Computed values

β-Si3N4 (P63/m), vacant nitrogen site adjacent to boron substituting for silicon, charge +1, spin 1/2, on the N site with 3 Si at a mean 1.73 Å, about Cs symmetry, nucleus: N with 3 Si at 1.69 to 1.75 Å, 1.69 Å from the atom with the most spin
functional: PBEsol on HSE06 geometries
remark: this charge is never the stable one
¹⁴N Fermi contact hyperfine constant: 19.5 MHz
b(¹⁴N) in A∥ = a + 2b: 3.95 MHz
¹⁴N NQCC: -1.92 MHz
net spin within the atom's Voronoi cell: 0.080 electrons

wurtzite AlN, carbon substituting for nitrogen, charge +2, spin 1/2, about Cs symmetry, nucleus: N with 4 Al at 1.84 to 1.91 Å, 3.16 Å from the atom with the most spin, mean of 2 alike
functional: hybrid DFT (HSE06)
remark: this charge is never the stable one; the ground state is unsure
¹⁴N Fermi contact hyperfine constant: 5.79 MHz
b(¹⁴N) in A∥ = a + 2b: 2.33 MHz
net spin within the atom's Voronoi cell: 0.042 electrons
s-projected spin magnetization within the atom's PAW sphere: 0.003 electrons
PAW-sphere p spin population of the atom: 0.030 electrons

Si2N2O (Cmc21), Zn on Si's site, charge -1, spin 1/2, about C1 symmetry, nucleus: N with 2 Si at 1.73 Å and 1 Zn at 2.03 Å, with the most spin
functional: DD-PBE0 on HSE06 geometries
¹⁴N Fermi contact hyperfine constant: 26.8 MHz
b(¹⁴N) in A∥ = a + 2b: 38.3 MHz
¹⁴N NQCC: 5.15 MHz
net spin within the atom's Voronoi cell: 0.820 electrons

alpha-Al2O3, nitrogen substituting for oxygen adjacent to carbon substituting for oxygen, charge 0, spin 1/2, about C1 symmetry, nucleus: N with 1 C at 1.54 Å and 3 Al at 1.84 to 1.95 Å, part of the defect, 1.54 Å from the atom with the most spin
functional: DD-PBE0 on HSE06 geometries
¹⁴N Fermi contact hyperfine constant: 1.04 MHz
b(¹⁴N) in A∥ = a + 2b: 4.75 MHz
¹⁴N NQCC: 4.18 MHz
net spin within the atom's Voronoi cell: 0.075 electrons

wurtzite GaN, nitrogen-on-gallium antisite defect, charge +3, spin 1/2, about Cs symmetry, nucleus: N with 3 Ga at 1.92 to 1.95 Å, with the most spin
functional: PBEsol on HSE06 geometries
¹⁴N Fermi contact hyperfine constant: 21.0 MHz
b(¹⁴N) in A∥ = a + 2b: 31.7 MHz
¹⁴N NQCC: 3.21 MHz
net spin within the atom's Voronoi cell: 0.706 electrons

4H-SiC (P63mc), N on C's site next to a vacancy of C, 4H polytype, charge 0, spin 1/2, on the hexagonal site of C and the quasi-cubic site of C, about Cs symmetry, nucleus: N with 3 Si at 1.79 to 1.80 Å, part of the defect, 3.62 Å from the atom with the most spin
functional: DD-PBE0 on HSE06 geometries
¹⁴N Fermi contact hyperfine constant: -1.98 MHz
b(¹⁴N) in A∥ = a + 2b: -0.16 MHz
¹⁴N NQCC: -1.84 MHz
net spin within the atom's Voronoi cell: -0.004 electrons

cubic BN, vacant nitrogen site, charge +2, spin 1/2, about Td symmetry, nucleus: N with 4 B at 1.54 to 1.57 Å, 3.78 Å from the atom with the most spin, mean of 12 alike
functional: hybrid DFT (HSE06)
¹⁴N Fermi contact hyperfine constant: 1.05 MHz
b(¹⁴N) in A∥ = a + 2b: 0.14 MHz
¹⁴N NQCC: 0.14 MHz
asymmetry of the EFG tensor: 0.33
net spin within the atom's Voronoi cell: 0.002 electrons
PAW-sphere p spin population of the atom: 0.001 electrons

monoclinic InGaZnO4 (P2/m), vacant oxygen site adjacent to nitrogen substituting for oxygen, Ga and Zn ordered in rows, charge 0, spin 1/2, on the O site with 2 Ga and 2 Zn at a mean 1.99 Å and the O site with 2 Ga and 2 Zn at a mean 2.03 Å, about C1 symmetry, nucleus: N with 2 Ga at 1.86 to 1.92 Å and 2 Zn at 1.98 to 2.00 Å, part of the defect, 3.77 Å from the atom with the most spin
functional: hybrid DFT (HSE06)
remark: this charge is never the stable one
¹⁴N Fermi contact hyperfine constant: 18.6 MHz
b(¹⁴N) in A∥ = a + 2b: 2.78 MHz
¹⁴N NQCC: 1.13 MHz
asymmetry of the EFG tensor: 0.51
net spin within the atom's Voronoi cell: 0.056 electrons
s-projected spin magnetization within the atom's PAW sphere: 0.007 electrons